Computed values

Compound & Symmetry & Method & Remark & Result \\
\hline
MgNbPd$_6$ & P4/mmm & DFT (r2SCAN) & - & Re ε$_r$ at 633 nm wavelength 2.5; ε$_2$ at 633 nm 39 \\
La$_6$In$_2$Ga & P$\bar{6}$2m & DFT (r2SCAN) & - & volume 33.4 Å3/atom \\
BaAg$_2$CuF$_6$ & P2$_1$/c & DFT (r2SCAN) & - & effective valence band density of states (300 K) 2.7e+20 cm^-3; spacing between the uppermost valence band and the next one of like spin 0.00 eV; separation of the valence-band edges of the two spin channels 0.04 eV \\
CaLa$_4$Mg$_2$ & R$\bar{3}$m & DFT (r2SCAN) & - & imaginary dielectric function ε$_2$ (interband only) at 0.5 eV 81; imaginary dielectric function ε$_2$ (interband only) at 0.75 eV 52; imaginary dielectric function ε$_2$ (interband only) at 1 eV 37; imaginary dielectric function ε$_2$ (interband only) at 1.25 eV 31; imaginary dielectric function ε$_2$ (interband only) at 1.5 eV 31; imaginary dielectric function ε$_2$ (interband only) at 2 eV 19 \\
BaSr$_2$Np$_3$N$_8$ & R3m & hybrid DFT (HSE06) & - & calculated E$_g$ 1.92 eV \\
MnSbSe & P2$_1$/c & DFT (r2SCAN) & - & first-neighbor distance r(Mn–Se) 2.61 Å; first-neighbor distance r(Sb–Se) 2.65 Å \\
ScCoIn & Cmcm & DFT (r2SCAN) & - & CIELAB lightness 73; a* (CIELAB colour) -1; CIE b* -1; colour coordinate C* (CIELAB) 2 \\
VMoTe4 & P-6m2 & r2SCAN+rVV10 & - & electron occupation of the 3d subshell per vanadium atom 3.9; occupied V 3d band center relative to the valence band maximum -1.79 eV; electron occupation of the 4d subshell per molybdenum atom 5.4; occupied Mo 4d band center relative to the valence band maximum -2.28 eV; electron occupation of the 5s subshell per tellurium atom 1.8; occupied Te 5s band center relative to the valence band maximum -11.30 eV \\
Sc$_2$CrRh$_5$B$_2$ & P4/mbm & DFT (r2SCAN) & - & average volume of scandium atoms by Bader partitioning 9.9 Å3; average volume of chromium atoms by Bader partitioning 11.1 Å3; average volume of rhodium atoms by Bader partitioning 17.5 Å3; average volume of boron atoms by Bader partitioning 7.4 Å3 \\
Y$_4$InSnN$_2$ & P$\bar{6}$m2 & DFT (r2SCAN) & - & absorption cross section per unit volume of a small sphere in water from 400 to 700 nm 25 μm²/μm³; absorption cross section per unit volume of a small sphere in water from 700 to 1350 nm 5.1 μm²/μm³ \\
La6SCl8 & R-3 & r2SCAN+rVV10 & - & calculated E$_g$ 0.00 eV \\
Tl2PaTaO8 & #65 & DFT (r2SCAN) & - & hole effective mass along the a axis 0.36 m_e; m$_h$* along c 3.1 m_e; m$_h$* (∥ b) 13 m_e \\
Hf$_8$C$_5$N$_3$ & R$\bar{3}$m & DFT (r2SCAN) & - & reflectance at 450 nm 27 %; reflectance at 550 nm 21 %; reflectance at 633 nm 27 %; reflectance at 650 nm 29 % \\
EuPdTl$_2$ & Cmcm & DFT (r2SCAN) & - & second-order elastic constant C$_{11}$ 70.1 GPa; second-order elastic constant C$_{12}$ 54.4 GPa; second-order elastic constant C$_{13}$ 60.5 GPa; second-order elastic constant C$_{22}$ 68.5 GPa; second-order elastic constant C$_{23}$ 38.2 GPa; second-order elastic constant C$_{33}$ 69.3 GPa \\
YFeTeO$_6$ & P$\bar{3}$1c & r2SCAN+U & - & spacing between the uppermost valence band and the next one of like spin 0.00 eV \\
TiIrGa$_5$ & P4/mmm & DFT (r2SCAN) & - & imaginary dielectric function ε$_2$ (interband only) at 0.5 eV 46; imaginary dielectric function ε$_2$ (interband only) at 0.75 eV 31; imaginary dielectric function ε$_2$ (interband only) at 1 eV 25; imaginary dielectric function ε$_2$ (interband only) at 1.25 eV 21; imaginary dielectric function ε$_2$ (interband only) at 1.5 eV 16; imaginary dielectric function ε$_2$ (interband only) at 2 eV 19 \\
Hf$_4$C$_2$BiSe & P$\bar{6}$m2 & DFT (r2SCAN) & - & compression modulus 150 GPa \\
Sc$_3$ON$_2$ & Immm & DFT (r2SCAN) & metallic, and in good metals electrons carry most of the heat & ratio of bulk to shear moduli (K/G) 1.31; longitudinal wave velocity 9.71 km/s; shear sound velocity 5.97 km/s; mean sound velocity v$_m$ 6.59 km/s; Debye temperature 876 K; minimum lattice thermal conductivity 2.4 W/m·K \\
CsKMg$_2$P$_2$ & P4mm & r2SCAN+rVV10 & - & hole eff. mass (ab plane) 0.68 m_e; m$_h$* along c 4.6 m_e \\
ScRuPdSn & F$\bar{4}$3m & DFT (r2SCAN) & - & volume 16.8 Å3/atom \\
C$_{12}$H$_{12}$ClNO$_2$S$_3$ & P$\bar{1}$ & r2SCAN+rVV10 & - & nitrogen electric field gradient (V$_{zz}$) -4.79 ×10²¹ V/m²; EFG asymmetry parameter η at the N site 0.63; N quadrupolar coupling constant C$_Q$ (absolute value) 2.37 MHz; highest NQR transition frequency for N 2.15 MHz; chlorine electric field gradient (V$_{zz}$) 34.3 ×10²¹ V/m²; EFG asymmetry parameter η at the Cl site 0.15 \\
LaCuAuIn & F$\bar{4}$3m & DFT (r2SCAN) & - & imaginary dielectric function ε$_2$ (interband only) at 0.5 eV 52; imaginary dielectric function ε$_2$ (interband only) at 0.75 eV 73; imaginary dielectric function ε$_2$ (interband only) at 1 eV 56; imaginary dielectric function ε$_2$ (interband only) at 1.25 eV 39; imaginary dielectric function ε$_2$ (interband only) at 1.5 eV 30; imaginary dielectric function ε$_2$ (interband only) at 2 eV 11 \\
LaInMo2O8 & P-3m1 & r2SCAN+U & - & first-neighbor distance r(Mo–O) 1.72 Å; first-neighbor distance r(La–O) 2.40 Å; first-neighbor distance r(In–O) 2.92 Å \\
ScPd$_6$Zn$_5$ & Cmmm & DFT (r2SCAN) & - & unscreened free-carrier plasma energy ħω_p 5.18 eV; smallest eigenvalue of the unscreened plasma frequency tensor 4.03 eV; lowest plasmon frequency 11.48 eV; LSPR quality factor −ε′/ε″ (λ = 633 nm) 0.24; total solar absorptance of an opaque surface 38 %; visible transmittance T$_{vis}$ at a film thickness of 10 nm 29 % \\